HSE06 on r²SCAN geometries gives cubic BN (F-43m) with a 6.25% Zn fraction on the B sublattice (5.3×10²¹ cm⁻³) (without spin-orbit coupling, periodic arrangement of neutral dopant atoms, undoped bulk r2SCAN cell dimensions) (remark: not checked against measurements; its carriers are neither clearly free nor bound) a conduction-band shift ΔE_c relative to the undoped crystal, aligned at the host cores of 0.238 eV, a band-unfolding weight of the CBM state of 93 % and a fraction of the conduction band edge state on zinc of 9.2 %.
r²SCAN+rVV10 predicts that wurtzite-type AlN with calcium substituted on 16.7% and hafnium on 16.7% of the cation sites ((0001) film, ε_xx = ε_yy = +3%, single SQS cell (Al₃₂Ca₈Hf₈N₄₈), lowest unconstrained switching pathway found, 48 f.u. switched) has an average volume per cation in the transition-state structure of 24.70 Å3, an axial ratio c/a of the saddle-point configuration of 1.455 and a calculated energy band gap (at the transition state) of 2.44 eV.
LDA gives polar orthorhombic Hf₀.₅Zr₀.₅O₂ (space group Pca2_1) with 3.12% of the cations replaced by Y and 3.12% by P (zero stress, one Hf₁₅Zr₁₅YPO₆₄ special quasirandom structure (SQS)) (remark: not checked against measurements) an average high-frequency dielectric constant ε_∞ of 5.22.
r²SCAN+rVV10 predicts that the reaction Si-H + H2S → Si-SH + H2 of one molecule with one Si-H bond in hydrogenated amorphous silicon carbide (a-SiC:H, 42 at.% H, Si₄₀C₄₄H₆₀ cell) (one typical 1.51 Å Si–H bond, bonded neighbours: 1 H and 3 C for the target Si, 1 Si for the outgoing H) (remark: barely checked against measurements; the glass is a bond-switching model; probably about 0.2 eV too low, to judge by coupled cluster on molecules) has an energy of the transition state with respect to the separated reactants (free molecule and glass) of 2.60 eV and an E_act with respect to the molecule's most favorable state next to the bond of 2.49 eV.
optB88-vdW//rev-vdW-DF2 predicts that Rh(CH₂CHCH₂)₃* → Rh(CH₂CHCH₂)₂(CH₂CHCH)* + H* on Rh(111) precovered with 7.6 CO/nm² (simulation cell of 1.57 nm² in the surface plane) (remark: the same calculation in rev-vdW-DF2 missed its lab check on clean surfaces' barriers; any barrier to entering the layer is left out) has a transition-state energy referenced to the vapour-phase reactant of -1.51 eV.
r2SCAN predicts that vacancy-mediated niobium diffusion in ruthenium monosilicide [Pm3̄m] (substituting for Ru, as a complex with a vacant Ru site) (remark: not checked against measurements; may not be converged with the cell's size) has an E_b(solute–vacancy), with E_b > 0 for attraction of -0.08 eV.
HSE06 gives the aluminum–scandium complex (Al_Hf–Sc_Hf) in ordered Hf₀.₅Zr₀.₅O₂ [Pc] (polar orthorhombic phase, Hf and Zr in alternate (001) planes, charge -1, spin 1/2, about C1 symmetry, nucleus: Zr with 7 O at 2.02 to 2.33 Å, 2.33 Å from the atom with the most spin) (remark: this charge is never the stable one) a quadrupolar coupling constant of ⁹¹Zr of -45.6 MHz, a η_Q of 0.58, a Voronoi spin population of the atom of -0.007 electrons, a s-projected spin magnetization within the atom's PAW sphere of -0.001 electrons and a d-projected spin magnetization within the atom's PAW sphere of -0.005 electrons.
LAK on r²SCAN geometries predicts that an O atom (bonded to 1 Ga and 2 Zn; 3.70 Å from the defect) at an O vacancy holding one H (charge -1; as H on metal; the missing O was bonded to 2 Ga and 1 Zn; nearest metals Ga at 1.4 Å, Ga at 2.0 Å, Zn at 2.0 Å, Ga at 3.3 Å and Ga at 3.5 Å) in amorphous gallium zinc oxide with an atomic Ga:Zn ratio of 1:1 (remark: such values missed their lab check; a learned potential made the glass; metals trap two of the electrons; includes a lasting rearrangement of the glass) has a C_Q (e²qQ/h) of ¹⁷O of 3.92 MHz.
r2SCAN predicts that decohesion between adjacent (111) planes in cadmium monosulfide [F4̄3m] (cleavage between adjacent Cd and S planes spaced 2.54 Å apart) (remark: on a k-mesh that may miss the band edges) has a calculated energy gap E_g with the separation across the cleavage plane rigidly increased by 1.4 Å of 0.00 eV, a calculated energy gap E_g with the separation across the cleavage plane rigidly increased by 1.9 Å of 0.00 eV, a calculated energy gap E_g with the separation across the cleavage plane rigidly increased by 2.6 Å of 0.00 eV and a calculated energy gap E_g with the separation across the cleavage plane rigidly increased by 3.6 Å of 0.00 eV.
r2SCAN gives an O vacancy near the interface of HfO2 on In-terminated InP(001) (2.1 Å into the amorphous HfO2 from interface 1, the upper cation-terminated (001) face of InP against HfO2, at a site bonded to 3 Hf) (remark: one site in one model; shallow levels aren't counted; includes a wider rearrangement of the stack; a lower structure may be missing) a stable charge state q for E_F anywhere in the InP band gap of 2 e.
r2SCAN gives an O atom (bonded to 4 In; 2.90 Å from the defect) at an O vacancy holding two H (charge 0; as two H on metals; the missing O was bonded to 4 In; nearest metals In at 1.9 Å, In at 2.1 Å, In at 2.4 Å, In at 2.6 Å and In at 3.4 Å) in amorphous indium zinc oxide with an atomic In:Zn ratio of 2:1 (remark: not checked against measurements; a learned potential made the glass; with the core hole its sign may differ) an initial-state O 1s binding energy relative to the average for oxygen in the defect-free film of 0.83 eV and a defect-induced initial-state shift in the O 1s binding energy of the same atom of 0.00 eV.
r²SCAN on HSE06 geometries predicts that the hafnium–sulfur complex (Hf_Si–S_O) in alpha-quartz silicon(IV) oxide (charge +1, spin 1/2, about C1 symmetry, nucleus: Hf with 5 O at 1.89 to 2.54 Å and 1 S at 2.74 Å, part of the defect, 2.74 Å from the atom with the most spin) has a Voronoi spin population of the atom of -0.011 electrons.
HSE06 gives the F-decorated V_N near the interface between Si₃N₄ and the polar Al₀.₂₅Ga₀.₇₅N surfaces (3.9 Å inside Al₀.₂₅Ga₀.₇₅N from interface 1, where its (0001) metal face meets Si₃N₄) (remark: one site in one model) a total spin magnetic moment (q = +2) of 0.00 Bohr magnetons, a nearest-neighbour distance of the F atom (F–Ga), q = +2 of 2.156 angstrom and a net atomic charge on the F atom from IAO population analysis, charge state +2 of -0.44 e.
HSE06 on r²SCAN geometries gives a Zn atom (bonded to 5 O; 3.57 Å from the defect) at an O vacancy (charge +2; the missing O was bonded to 2 In and 2 Zn; nearest metals Zn at 1.8 Å, In at 2.3 Å, In at 2.3 Å, Zn at 2.8 Å and Ga at 3.3 Å) in amorphous In-Ga-Zn oxide (In:Ga:Zn = 1:1:2) (remark: such values missed their lab check; a learned potential made the glass) a ⁶⁷Zn NMR quadrupolar coupling parameter C_Q of 24.2 MHz.
r2SCAN gives Ti at the Ir(111)/N-terminated wurtzite AlN(0001̄) coincidence interface (on the most loosely packed Ir site, 0.77 nm²/solute, 4:3 matched surface cells, rotated 30°, AlN strained by 1%/1%) (remark: not checked against measurements; an idealized interface, with no sites tried inside the AlN) a segregation energy relative to a substitutional site in bulk Ir (negative = favorable segregation) of -0.18 eV.
r²SCAN on HSE06 geometries predicts that the germanium–magnesium complex (Ge_Ga–Mg_Ga) in β-gallium sesquioxide (charge +1, spin 1/2, on the Ga site with 4 O at a mean 1.84 Å and the Ga site with 6 O at a mean 2.00 Å, about C1 symmetry, nucleus: Ga with 4 O at 1.82 to 1.90 Å, 1.9 Å from the atom with the most spin, the lower in isotropic coupling's size of 2 such) has a ⁶⁹Ga quadrupole coupling constant of 28.4 MHz and a Voronoi spin population of the atom of -0.005 electrons.